Calculated properties

TiRu4Ge3 (space group I4/mmm), (100) surface, 6.4 Å film by r²SCAN+SOC -> electron work function 4.68 eV
AlCu4, (110)-oriented slab, about 12 Å thick ({210} on the underlying cubic axes) by HISS -> electron work function 4.17 eV
AlCuRh2(110) (space group Fm-3m), 4.2 Å film by r²SCAN -> electron work function 4.87 eV
BiF2Sr2, (101)-oriented slab, about 8 Å thick (on the ordered crystal's own axes) by HSE06 (remark: doubtful: this k-mesh is coarse for a metal) -> electron work function 2.07 eV
YAuSi (space group P-6m2), (11-20) surface, 10.7 Å film by MS1 -> electron work function 4.09 eV
Al6IrSi2(10-10) (space group P-62m), 5.8 Å film by r²SCAN -> electron work function 4.12 eV
GePtSn(110) (space group F-43m), 4.4 Å film by optB88-vdW -> electron work function 4.37 eV
fluorite-type PtSn2(110) (space group Fm-3m), 9.1 Å film by r²SCAN -> electron work function 4.48 eV
Ti2WCu4Al (space group P21/m), (010) surface, 5.0 Å film by HSE06 -> electron work function 3.72 eV
AgIn2Ni2, (0001)-oriented slab, about 10 Å thick (on the ordered crystal's own axes), with Al for the outermost In by optPBE-vdW -> electron work function 4.59 eV
N5Nb3Ti2(110) (space group I4/mmm), 8.6 Å film by LDA -> electron work function 3.18 eV
Be2Ru(10-10) (space group P63/mmc), 3.7 Å film by PBEsol -> electron work function 4.70 eV
CNTa2(110) (space group Cmc21), 12.4 Å film by HSE06 -> electron work function 2.86 eV
HfPd2Ti3(110) (space group P4mm), 6.6 Å film by r²SCAN -> electron work function 3.99 eV
As2Ca(001) (space group Pnma), 10.4 Å film by PBEsol -> electron work function 3.48 eV
MgSc4Y5(110) (space group P4/mmm), 7.3 Å film by r²SCAN -> electron work function 3.02 eV
InNi2Sn2, (100)-oriented slab, about 9 Å thick ({100} on the underlying tetragonal axes), with Sb for the outermost Sn by HSE06 -> electron work function 4.44 eV
SiTe (space group R-3m), ultrathin sheet, 2 layers by rVV10 (remark: doubtful) -> electron work function 4.01 eV
AlTi5Zn4(110) (space group P4/mmm), 7.9 Å film by PBEsol -> electron work function 3.98 eV
Ge2Mn2Y(100) (space group I4/mmm), 3.9 Å film by PBEsol -> electron work function 4.30 eV
Pd2Zn5, (100)-oriented slab, about 13 Å thick, with Hg for the outermost Zn by HSE06 -> electron work function 4.39 eV
As2Mg2Y(11-20) (space group P-3m1), 10.7 Å film by r²SCAN -> electron work function 3.34 eV
Al2PdPt8(001) (space group C2/m), 17.8 Å film by HSE06 -> electron work function 4.98 eV
L12 Pt3Tm(111), 4.7 Å film by PBEsol+SOC -> electron work function 4.06 eV